[r²SCAN] SrCu₂Se₂ (112̄0) surface [P3̄m1], slab thickness = 8.2 Å: ionization energy = 3.74 eV
[HSE06] Pt₄S₃Se₅, Bi incorporated on the Pt sublattice (site 4 of 4) in a sheet, 8.33% Bi doping (remark: doubtful): electron affinity = 4.75 eV
[GGA-PBEsol] Y₂IrRh [Fm3̄m], Ni incorporated on the Ir sublattice, 1 out of 8: ΔE_sub = 0.89 eV
[r²SCAN+rVV10] In₂SnO₅ (0 0 1) surface [Cmcm], slab thickness = 10.5 Å: surface energy per unit area = 1.34 J/m2
[LDA] Mg₂Co₂Ge [P4/mbm]: near-Fermi-level density of states (DOS, window half-width ≈ 0.4 eV) = 0.658 states/eV per atom, maximum site-projected spin moment = 0.000 μ_B
[HISS] In4SbSe3 [I4/mmm], neutral In vacancy (next to 2 Sb and 4 Se), 32-atom cell: near-Fermi-level density of states (DOS, window half-width ≈ 0.4 eV) = 0.254 states/eV per atom
[PET-OMAD-S (machine-learned potential)] AuCu8 [I4/mmm]: ΔEf = -0.01 eV per atom
[GGA-PBEsol] SrY2F8 [P4/mmm], neutral F interstitial, 33-atom cell: total spin moment ms of the cell = 0.928 μ_B, maximum site-projected spin moment = 0.489 μ_B
[MACE-MPA-0 (machine-learned potential)] SrRu₂O₆ [P3̄1m]: cell volume per atom = 14.5 Å^3/atom
[SevenNet-l3i5 (machine-learned potential)] Hf₃Si [I4̄]: ΔEf = -0.53 eV per atom
[r²SCAN] Sr₄Li₃AgTe₄F₄ [I4̄2m]: ΔE_mix vs. P4/nmm SrLiTeF and P4/nmm SrAgTeF = -3.748 meV/atom
[HISS] NbRh₄Al₅ (1 1 0) surface [P4/mmm], slab thickness = 4.2 Å (remark: doubtful: the k-mesh, or the interpolation on it, may be too coarse): near-Fermi-level density of states (DOS, window half-width ≈ 0.2 eV) = 0.300 states/eV per atom